Task: estimate the r2SCAN+rVV10 result for Co substituting for Ru in RuAgF6 (P-31c) (1 in 6).
Answer: total magnetic moment per cell 17 Bohr magnetons and largest local magnetic moment (spin contribution) 1.799 Bohr magnetons

Task: estimate the r2SCAN meta-GGA result for a neutral fluorine interstitial in Cd2ZnS2Se (P3m1) (supercell size: 24 atoms) (remark: doubtful: the moment doesn't fit the electron count, so bands are partly filled on this k-mesh).
Answer: total magnetic moment per cell 0.556 Bohr magnetons and largest local magnetic moment (spin contribution) 0.071 Bohr magnetons

Task: estimate the vdW-DF2 result for a manganese-for-cadmium substitution in chalcopyrite CdGeAs2 (1 out of 8).
Answer: total magnetic moment per cell 4.926 Bohr magnetons and largest local magnetic moment (spin contribution) 3.972 Bohr magnetons

Task: estimate the r2SCAN meta-GGA result for a palladium-for-manganese substitution in full-Heusler Co2MnGa (1 out of 8) (remark: doubtful).
Answer: total magnetic moment per cell 34.69 Bohr magnetons

Q: What does r2SCAN meta-GGA give for a bismuth-for-cadmium substitution in Ag2CdSiS4 (Pmn21) (1 out of 4)?
A: The total magnetic moment per cell is 1 Bohr magnetons and the largest local magnetic moment (spin contribution) is 0.341 Bohr magnetons.

Task: estimate the HSE06 hybrid DFT result for a neutral nickel-site vacancy (next to 8 Mn and 4 Ni) in Mn5PtNi6 (Pmmm) (supercell size: 24 atoms).
Answer: total magnetic moment per cell 47.85 Bohr magnetons and largest local magnetic moment (spin contribution) 4.027 Bohr magnetons

Task: estimate the DFT (PBEsol) result for a magnesium-for-lithium substitution in LiTiIrSi (F-43m) (1 out of 16) (remark: doubtful: the moment doesn't fit the electron count, so bands are partly filled on this k-mesh).
Answer: total magnetic moment per cell 0.753 Bohr magnetons and largest local magnetic moment (spin contribution) 0.047 Bohr magnetons

Q: What does r2SCAN+rVV10 give for Pt substituting for Sc in wolframite-type ScTaO4 (P2/c) (1 in 4)?
A: The total magnetic moment per cell is 1 Bohr magnetons and the largest local magnetic moment (spin contribution) is 0.562 Bohr magnetons.

Task: estimate the AM05 result for a tin-for-boron substitution in CuBC4N4 (P-43m) (1 out of 4).
Answer: total magnetic moment per cell 1 Bohr magnetons and largest local magnetic moment (spin contribution) 0.118 Bohr magnetons

Q: What does DFT (PBEsol) give for a neutral magnesium-site vacancy (site 2 of 3) in Mg3Sc2SiO8 (Cm) (supercell size: 28 atoms)?
A: The total magnetic moment per cell is 2 Bohr magnetons and the largest local magnetic moment (spin contribution) is 0.540 Bohr magnetons.

Task: estimate the HISS result for a lanthanum-for-strontium substitution in Sr2NiTaO6 (I4/m) (1 out of 8).
Answer: total magnetic moment per cell 5 Bohr magnetons and largest local magnetic moment (spin contribution) 1.277 Bohr magnetons

Q: What does HISS give for a zirconium-for-nickel substitution in NiAl2O4 (I41/amd) (1 out of 4) (remark: doubtful: the cell isn't fully relaxed)?
A: The total magnetic moment per cell is 4 Bohr magnetons and the largest local magnetic moment (spin contribution) is 1.510 Bohr magnetons.

Task: estimate the r2SCAN meta-GGA result for a neutral germanium-site vacancy in Rb2ZnGe (Cmcm) (supercell size: 32 atoms) (remark: doubtful: the moment doesn't fit the electron count, so bands are partly filled on this k-mesh).
Answer: total magnetic moment per cell 1.25 Bohr magnetons and largest local magnetic moment (spin contribution) 0.044 Bohr magnetons

Q: What does r2SCAN meta-GGA give for an iron-for-zinc substitution in Hg2Zn2Se3Te (P-4m2) (1 out of 8)?
A: The total magnetic moment per cell is 4.074 Bohr magnetons and the largest local magnetic moment (spin contribution) is 3.498 Bohr magnetons.

Task: estimate the HSE06 hybrid DFT result for a manganese-for-vanadium substitution in Zr2VCN2 (P3m1) (1 out of 4).
Answer: total magnetic moment per cell 4.905 Bohr magnetons and largest local magnetic moment (spin contribution) 3.410 Bohr magnetons

Task: estimate the LDA+U result for a lead-for-lithium substitution (site 1 of 2) in hexagonal LiO (P63/mmc) (1 out of 36).
Answer: total magnetic moment per cell 1 Bohr magnetons and largest local magnetic moment (spin contribution) 0.085 Bohr magnetons

Q: What does r2SCAN meta-GGA give for a magnesium-for-lead substitution in Sc3BPb (R-3m) (1 out of 7)?
A: The total magnetic moment per cell is 0.067 Bohr magnetons and the largest local magnetic moment (spin contribution) is 0.002 Bohr magnetons.

Q: What does r2SCAN meta-GGA give for a neutral La vacancy in LaYO3 (P-6m2) (45-atom cell)?
A: The total magnetic moment per cell is 3 Bohr magnetons and the largest local magnetic moment (spin contribution) is 0.152 Bohr magnetons.

Q: What does DFT-LDA give for a gallium-for-zinc substitution (site 3 of 3) in ordered ZnS0.4Se0.6 (Cm) (1 out of 15) (remark: doubtful: the moment doesn't fit the electron count, so bands are partly filled on this k-mesh)?
A: The total magnetic moment per cell is 0.555 Bohr magnetons and the largest local magnetic moment (spin contribution) is 0.194 Bohr magnetons.

Q: What does r2SCAN+rVV10 give for a rubidium-for-cesium substitution (5-fold site) in Cs3MnO3 (P1) (1 out of 12)?
A: The total magnetic moment per cell is 0.000 Bohr magnetons and the largest local magnetic moment (spin contribution) is 3.169 Bohr magnetons.

Task: estimate the r2SCAN meta-GGA result for a silicon-for-vanadium substitution in HfV2WO10 (P4) (1 out of 4) (remark: doubtful).
Answer: total magnetic moment per cell 1 Bohr magnetons and largest local magnetic moment (spin contribution) 0.353 Bohr magnetons

Q: What does TASK give for Cd substituting for Tl in TlSn2Br5 (Fmmm) (1 in 4)?
A: The total magnetic moment per cell is 1 Bohr magnetons and the largest local magnetic moment (spin contribution) is 0.395 Bohr magnetons.

Q: What does r2SCAN meta-GGA give for a gallium-for-magnesium substitution in pseudobrookite MgTi2O5 (doped with 25% gallium)?
A: The total magnetic moment per cell is 1 Bohr magnetons and the largest local magnetic moment (spin contribution) is 0.125 Bohr magnetons.

Q: What does HSE06 hybrid DFT give for neutral indium on the tin site in In2SnTe (I-42d) (supercell size: 32 atoms) (remark: doubtful)?
A: The total magnetic moment per cell is 1 Bohr magnetons.